First-principles data

According to r2SCAN, Ag6Zn3F14 (P3) has a CBM effective mass of 14.00 m_e. At the r²SCAN+U level, Na2LiMnF6 (P21/c) shows a hole effective mass along the b axis of 5.0 m_e, a hole effective mass along the a axis of 6.2 m_e and a mh* (⊥ ab plane) of 46 m_e. According to HSE06, tetragonal BaPd2F11 (I4/mcm, tetragonal) has a max. abs. magnetic moment per Pd atom (within atomic spheres) of 0.21 μB and a max. abs. magnetic moment per F atom (within atomic spheres) of 0.10 μB. At the r2SCAN level, cubic AgCo5S8 (F-43m, cubic) shows a volume of 15.7 A^3/atom. At the r2SCAN level, Ca2RuGe2 (C2/m) shows an imaginary part of the dielectric constant due to interband transitions at 0.5 eV of 29, an imaginary part of the dielectric constant due to interband transitions at 0.75 eV of 22, an imaginary part of the dielectric constant due to interband transitions at 1 eV of 17, an imaginary part of the dielectric constant due to interband transitions at 1.25 eV of 13, an imaginary part of the dielectric constant due to interband transitions at 1.5 eV of 16 and an imaginary part of the dielectric constant due to interband transitions at 2 eV of 13. At the r2SCAN level, orthorhombic TaV6Mo5 (Cmmm, orthorhombic) shows a volume-normalized absorption cross section of a small nanosphere in water (400–700 nm) of 10 μm²/μm³ and a volume-normalized absorption cross section of a small nanosphere in water (700–1350 nm) of 4.3 μm²/μm³. At the r2SCAN level, Fe2Ni8Sn (C2/m) shows a Bader volume averaged over Fe sites of 10.4 Å³, a Bader volume averaged over Ni sites of 11.4 Å³ and a Bader volume averaged over Sn sites of 15.0 Å³. At the r2SCAN level, Y4AuS2 (Cmcm) shows an elastic shear modulus of 43.2 GPa, a Young's modulus E of 110 GPa, a Poisson coefficient of 0.27, a density of 6.05 g/cm³, a bulk modulus (K) of 81.6 GPa and a Ranganathan–Ostoja-Starzewski anisotropy index of 0.44. At the r2SCAN level, hexagonal RbCr3Se3 (P63/m, hexagonal) shows a formation energy relative to the convex hull of 0.0 meV per atom, a cohesion energy of 3.54 eV atom⁻¹ and a density of 4.66 g/cm³. According to r²SCAN+U, orthorhombic TlFeO3 (Pnma, orthorhombic) has an electric field gradient Vzz at Tl of -16.2 ×10²¹ V/m², an electric field gradient asymmetry η at the thallium nucleus of 0.20, an electric field gradient Vzz at Fe of 2.73 ×10²¹ V/m² and an electric field gradient asymmetry η at the iron nucleus of 0.29. According to r²SCAN+U+rVV10, Li2MoCl6 (R-3) has a Mo 4d orbital occupancy per atom of 4.4, a Cl 3p orbital occupancy per atom of 5.5 and a mean energy of the filled chlorine 3p states measured from the valence band edge of -2.18 eV. According to r²SCAN+rVV10, monoclinic K2Cu2PuSe4 (C2/m, monoclinic) has a volume of 24.4 A^3/atom.